Calculated properties

r2SCAN meta-GGA predicts that Rb2Sr4Bi2O9F (P1) (close pair) has a shortest F–F distance of 3.169 Å.